Calculated properties

- NaPrO2 [I41/amd], Mg on Pr's site: r2SCAN with HSE06 band edges (remark: further charges may be stable) number of unpaired electrons outside 4f shells in charge state +2 1, number of unpaired electrons outside 4f shells in charge state 0 1, number of unpaired electrons outside 4f shells in charge state -1 0.00
- Mg₃WO₆(112̄0) surface [R3̄], outermost layer half a layer of Mg, subsurface O, from the bulk band edges: HSE06 hybrid DFT electron affinity (EA) 1.6 eV
- PrMgPt [P-62m], (11-20) surface, ending in Mg over 2 Pr and, on the other side, ending in 2 Mg over 3 Pt: r2SCAN meta-GGA average surface energy 0.99 J m-2, half the trace of the mean surface stress tensor (tensile positive) 1.0 N/m
- tungstenite (WS₂) [P6₃/mmc], interstitial Cu, in the growth that favours it most: r2SCAN+rVV10 with HSE06 band edges defect formation energy at mid-gap 1.25 eV
- wurtzite GaN [P63mc], N on Ga's site: HSE06 hybrid DFT zero-phonon line energy E_ZPL for capture of a hole by the defect with charge 0 2.03 eV, Franck–Condon relaxation energy on hole trapping by the 0 charge state 0.73 eV, mean phonon energy ħω for hole capture at q = 0 56 meV, lower bound on the HR factor for hole capture at charge 0 13.0, classical activation energy for non-radiative capture of a hole by the defect with charge 0 0.59 eV, PL band maximum ħω_max for radiative capture of a VBM hole in charge state 0 1.30 eV
- Mg₃Pt(101̄0) surface [P6₃/mmc], outermost layer half a layer of Mg, subsurface Mg₂Pt: r2SCAN meta-GGA WF 3.4 eV
- SrAg₂(101) surface [Imma], outermost layer 2 Ag, subsurface Sr: r2SCAN meta-GGA WF 3.9 eV
- RbMg(CO3)F [P-62m], (0001) surface, ending in RbF over MgCO3 and, on the other side, ending in MgCO3 over RbF: r2SCAN meta-GGA average surface energy 0.47 J m-2, position of filled surface states above the valence band edge 0.37 eV, half the trace of the mean surface stress tensor (tensile positive) 1.1 N/m
- SrCaMgAs₂ [Cmc2₁], neutral missing Mg atom, Mg-rich: r2SCAN+rVV10 formation energy of the unrelaxed defect 3.51 eV, change in net magnetisation 0.0 Bohr magnetons
- černýite (Cu₂CdSnS₄), (001)-oriented surface, outermost layer half a layer of Cu, subsurface 2 S: r2SCAN meta-GGA outward shift δz of outer Cu atoms with respect to mid-slab -1.07 Å
- CdZnTe2 [Cm]: r2SCAN+rVV10 formation energy from the elements -0.5 eV atom⁻¹
- CaCu₂F₉(011̄2) surface [P321], outermost layer CuF₂, subsurface F, from the bulk band edges: r2SCAN meta-GGA (remark: The electron affinity lies outside the usual range, so it may be wrong) electron affinity (EA) 9.0 eV